First-principles data

According to transition-state theory on HSE06-D3(BJ)//r²SCAN+rVV10, the reaction C6H5S* + H* → PhSH at a full inhibitor layer of benzenethiol (bound by PhSH + OH* → C6H5S* + H2O; 4.2 per nm²) on a-HfO2 with a surface OH coverage of 6.7 per nm² (lateral cell area: 1.19 nm²) (remark: r2SCAN+rVV10 missed its lab check on layers' densities and losses; one patch of a glass that a learned potential made; the loss may only thin the layer) has a log10 of net reaction events per site per second at 150 °C, disregarding competing reactions of 0.2, a log10 of net reaction events per site per second at 250 °C, disregarding competing reactions of 3.7, a log10 of net reaction events per site per second at 350 °C, disregarding competing reactions of 6.0 and a log10 of net reaction events per site per second at 450 °C, disregarding competing reactions of 7.7. According to transition-state theory on rev-vdW-DF2//r²SCAN+rVV10, the reaction Ru(EtCp)2 → C14H17Ru* + H* (by C-H scission; Ru(EtCp)2 = bis(ethylcyclopentadienyl)ruthenium) at a full inhibitor layer of HCOOH (bound by HCOOH → CHO2* + ½ H2; 6.7 per nm²), less one molecule per cell, on bare Cu(111) surface (at a gas pressure of 10 Pa, in a 1.48 nm² simulation cell) (remark: not checked against measurements; an unconfirmed saddle; assumes that the H is carried off; with estimated vibrations) has a log10 of net reaction events per site per second at 150 °C, disregarding competing reactions of -11.7, a log10 of net reaction events per site per second at 250 °C, disregarding competing reactions of -9.6 and a log10 of net reaction events per site per second at 350 °C, disregarding competing reactions of -8.1. According to transition-state theory on rev-vdW-DF2//r²SCAN+rVV10, the reaction Ru(PhEt)(Et-chd) → Ru(PhEt)* + Et-chd* (Ru(PhEt)(Et-chd) = (1-ethyl-1,4-cyclohexadiene)(ethylbenzene)ruthenium) at a full inhibitor layer of acetic acid (bound by AcOH → C2H3O2* + ½ H2; 5.6 per nm²), less one molecule per cell, on TiN(100) (clean surface) (at a gas pressure of 10 Pa, in a 1.78 nm² simulation cell) (remark: not checked against measurements; a by-product's leaving isn't counted; a spectator ligand has slipped on or left its metal; from a constrained structure, not a true saddle; with estimated vibrations) has a log10 of net reaction events per site per second at 150 °C, disregarding competing reactions of -32.6, a log10 of net reaction events per site per second at 250 °C, disregarding competing reactions of -26.6 and a log10 of net reaction events per site per second at 350 °C, disregarding competing reactions of -22.5. At the transition-state theory on HSE06-D3(BJ)//r²SCAN+rVV10 level, the reaction O-H* + HfCp2Cl2 → O-Hf(C5H5)Cl2* + CpH (HfCp2Cl2 = dichlorobis(cyclopentadienyl)hafnium) at a full inhibitor layer of bis(dimethylamino)dimethylsilane (bound by SiMe2(NMe2)2 + H* → SiC4H12N* + C2H7N; 2.1 per nm²), less one molecule per cell, on a-SiO2 with a surface OH coverage of 4.1 per nm² (at a gas pressure of 10 Pa, in a 1.45 nm² simulation cell) (remark: not checked against measurements; one patch of a glass that a learned potential made; the reference layer relaxed to a lower form; the slab has a lower form; with estimated vibrations) shows a log10 of net reaction events per site per second at 150 °C, disregarding competing reactions of -8.6, a log10 of net reaction events per site per second at 250 °C, disregarding competing reactions of -7.3 and a log10 of net reaction events per site per second at 350 °C, disregarding competing reactions of -6.3. At the transition-state theory on optB88-vdW//r²SCAN+rVV10 level, the reaction Ru(tmm)(CO)3 → C7H5O3Ru* + H* (by C-H scission; Ru(tmm)(CO)3 = tricarbonyl(trimethylenemethane)ruthenium) at a full inhibitor layer of (dimethylamino)trimethylsilane (bound by SiMe3(NMe2) → SiC5H14N* + ½ H2; 1.9 per nm²) on bare Ru(0001) surface (at a gas pressure of 10 Pa, in a 1.57 nm² simulation cell) (remark: not checked against measurements; from a constrained structure, not a true saddle; the inhibitors move aside, over an unknown barrier; the rate leaves out the wait in a deeper state, so may be far too fast; the top may be a constrained point on the way into the layer; with estimated vibrations) shows a log10 of net reaction events per site per second at 150 °C, disregarding competing reactions of -11.6, a log10 of net reaction events per site per second at 250 °C, disregarding competing reactions of -9.7 and a log10 of net reaction events per site per second at 350 °C, disregarding competing reactions of -8.4. According to transition-state theory on rev-vdW-DF2//r²SCAN+rVV10, the reaction WCl5 → WCl4* + Cl* at a full inhibitor layer of (dimethylamino)trimethylsilane (bound by SiMe3(NMe2) → SiC5H14N* + ½ H2; 2.0 per nm²), less one molecule per cell, on bare W(110) (1.48 nm² cell, gas at 10 Pa) (remark: not checked against measurements; from a constrained structure, not a true saddle; other bonds change too; the product can fall back, so it assumes a further step that takes 1 s; with estimated vibrations) has a log10 of net reaction events per site per second at 250 °C, disregarding competing reactions of 4.0, a log10 of net reaction events per site per second at 400 °C, disregarding competing reactions of 3.5 and a log10 of net reaction events per site per second at 550 °C, disregarding competing reactions of 3.0. According to transition-state theory on ωB97M-V//r²SCAN+rVV10, the reaction N-H* + TiCl4 → N-TiCl3* + HCl at a full inhibitor layer of acetylacetone (enol) (bound by Hacac + NH2* → C5H7O2* + NH3; 3.4 per nm²), less one molecule per cell, on a-Si3N4 with 4.3 NH2/nm² and 4.3 NH/nm² (at a gas pressure of 10 Pa, in a 1.16 nm² simulation cell) (remark: not checked against measurements; its edge-sharing tetrahedra may be unusually reactive; one patch of a glass that a learned potential made; the slab has a lower form; with estimated vibrations) has a log10 of net reaction events per site per second at 150 °C, disregarding competing reactions of -10.3, a log10 of net reaction events per site per second at 250 °C, disregarding competing reactions of -8.6 and a log10 of net reaction events per site per second at 350 °C, disregarding competing reactions of -7.4. At the transition-state theory on rev-vdW-DF2//r²SCAN+rVV10 level, the reaction Hf(NMe2)4 → Hf(NMe2)3* + NMe2* (Hf(NMe2)4 = tetrakis(dimethylamido)hafnium) at a full inhibitor layer of butylphosphonic acid (bound by BuPO3H2 + OH* → PC4H10O3* + H2O; 5.6 per nm²) on OH-covered Cu2O(100) (5.6 bridging OH per nm²), a model for native Cu oxide (at a gas pressure of 10 Pa, in a 1.43 nm² simulation cell) (remark: not checked against measurements; a surface atom is drawn up, over an unknown barrier; an inhibitor lifts off the surface, over an unknown barrier; from a constrained structure, not a true saddle; includes a rearrangement of the surface; its electronic state is in doubt; the final products' energy is unknown; with estimated vibrations) shows a log10 of net reaction events per site per second at 150 °C, disregarding competing reactions of -70.4, a log10 of net reaction events per site per second at 250 °C, disregarding competing reactions of -57.9 and a log10 of net reaction events per site per second at 350 °C, disregarding competing reactions of -49.4.